Formula & Space group & Case & Functional & Remark & Result \\
\hline
monoclinic HfO2 & P21/c & N–N complex (N_O–N_O), first O site 3-coordinate by Hf, mean 2.08 Å, second O site 3-coordinate by Hf, mean 2.08 Å, spin-only moments 1 μB (charge +3) and 2 μB (charge +2), charge +2 in a higher-lying local minimum & r2SCAN & it has rearranged away from the named sites; the host also self-traps holes; from an extrapolated curve; such barriers missed their lab check, and real ones can be far lower & classical capture barrier from the configuration-coordinate curves (hole capture at charge +2) 0.01 eV \\
sapphire (Al2O3) & - & substitutional Li on the Al site (Li_Al), total magnetization (μB): 1 for q = -1, 0 for q = -2 & HISS & the carrier changes its orbital on the way; from an extrapolated curve; such barriers missed their lab check, and real ones can be far lower & classical capture barrier from the configuration-coordinate curves (hole capture at charge -2) 0.03 eV \\
wurtzite AlN & - & substitutional P on the N site (P_N), total magnetization (μB): 1 for q = +3, 0 for q = +2 & r2SCAN & the same atoms are lower as another defect; one charge would lose its carrier to a band; such barriers missed their lab check, and real ones can be far lower & classical capture barrier from the configuration-coordinate curves (hole capture at charge +2) 0.28 eV; Marcus capture barrier (hole capture at charge +2) 0.27 eV \\
wurtzite GaN & - & vacancy–Fe complex (V_Ga–Fe_Ga), total magnetization (μB): 3 for q = +1, 2 for q = 0 & HSE06 & the spin is unsure; may be a broken-symmetry spin state; the carrier changes its orbital on the way; from an extrapolated curve; such barriers missed their lab check, and real ones can be far lower & classical capture barrier from the configuration-coordinate curves (hole capture at charge 0) 0.02 eV \\